Calculated properties

When a Cu-for-In substitution (site 3 of 3) in In$_7$Te$_{10}$ [R32] (site fraction 1/14) is calculated with DFT-PBEsol, the calculated widest gap near the Fermi level is 0.863 eV and the calculated gap between filled and empty levels is 0.863 eV. When a neutral Te vacancy (site 2 of 7) in Zn$_6$HgTe$_7$ [P1] (supercell size: 28 atoms, reference: pure elements) is calculated with DFT-HSE06, the formation energy is 3.3 eV. When a slab cut parallel to the (010) plane of CdGeN$_2$ (~14 Å thick, indexed on the ordered crystal's axes, outermost Cd replaced by Mg) is calculated with DFT-HSE06, the calculated smallest direct gap is 2.319 eV. When a sheet of VPtSSe3 [Cm] (1 layer) is calculated with HSE12s (remark: doubtful: this k-mesh is coarse for a metal), the electron affinity is 5.1 eV. We ran DFT-PBEsol on the (100) surface of RuCuAl4 [P4/nbm] (11.9 Å film) and found that its surface energy is 1.8 J/m2. We ran DFT-r2SCAN on a neutral interstitial O atom in Rh$_5$Ru$_4$ [I4/mmm] (27-atom supercell, Rh-rich conditions) and found that its formation energy is 1.3 eV. When ordered Mg$_{0.75}$Zn$_{0.25}$Cu$_2$ [Cm] is calculated with DFT-HSE06, the density of states within about 0.4 eV of the Fermi level is 0.290 states/eV per atom. We ran DFT-r2SCAN on Nb substituting for Ni in L10 NiFe [P4/mmm] (1 in 16) and found that its density of states within about 0.4 eV of the Fermi level is 0.638 states/eV per atom, its spin polarisation near the Fermi level is -54.97 % and its largest spin moment on one atom is 2.929 μB. We ran r²SCAN+rVV10 on ordered NbAs$_{0.25}$P$_{0.75}$ [Pm] and found that its calculated gap between filled and empty levels is 0.000 eV. When the SrNa$_2$O$_2$(11$\bar{2}$0) surface [P$\bar{3}$m1] (slab thickness = 5.6 Å) is calculated with HISS+SOC, the calculated band gap is 3.2 eV. When the Zn$_5$Au(10$\bar{1}$0) surface [P$\bar{6}$2m] (slab thickness = 16.5 Å) is calculated with DFT-PBEsol, the work function is 3.9 eV. When the (0001) surface of IrZn2Ge [P63/mmc] (12.3 Å film) is calculated with HISS, the work function is 3.9 eV.